[r2SCAN meta-GGA] Ba₄CaTe₅ [R3̄m]: formation energy = -2.06 eV/atom
[HSE06+D3(BJ)] Nb₂Mo₂S₃Se₅ [Cm], sheet, 1 monolayer (remark: doubtful: it includes the strain energy of another functional's geometry): formation energy = -0.81 eV/atom
[DFT (PBEsol)] RbLiBr₂ [Immm]: formation energy = -1.76 eV/atom
[r2SCAN+D4] BaBi₂F₁₂ [P1̄]: formation energy = -2.52 eV/atom
[mBEEF] NiSnSb [Pmn2₁] (remark: doubtful: it includes the strain energy of another functional's geometry): formation energy = -0.22 eV/atom
[DFT (PBEsol)] HfZr2S6 [P-31m] (remark: doubtful: it includes the strain energy of another functional's geometry): formation energy = -1.60 eV/atom
[DFT (PBEsol)] ScAl2In3N6 [P31m]: formation energy = -0.75 eV/atom
[MS-B86bl] FeZn₂Al₃Ga₃ [P6̄2m] (remark: doubtful: it includes the strain energy of another functional's geometry): formation energy = -0.05 eV/atom
[r2SCAN+rVV10+SOC] orthorhombic PdSi: formation energy = -0.52 eV/atom; vs lab value: formation enthalpy = -54 kJ/mol
[DFT (PBEsol)] Nb₃V₃GeSi₂ [P6̄2m]: formation energy = -0.55 eV/atom
[r2SCAN meta-GGA] Sr₂Au₃ [Cmcm]: formation energy = -0.81 eV/atom
[DFT-LDA] V₃Se₄ [C2/m] (remark: doubtful: it includes the strain energy of another functional's geometry): formation energy = -0.74 eV/atom
[HSE06 hybrid DFT] Pb12S10TeSe [C2/m]: formation energy = -0.54 eV/atom
[PET-OMat-S+D3(BJ) (machine-learned potential)] Mg₂Ge₂Sb₃As [C2]: formation energy = -0.04 eV/atom
[r2SCAN meta-GGA] RbBS2 [R-3c]: formation energy = -1.05 eV/atom
[MACE-MPA-0 (machine-learned potential)] TlCuZrSe₃ [Cmcm]: formation energy = -0.88 eV/atom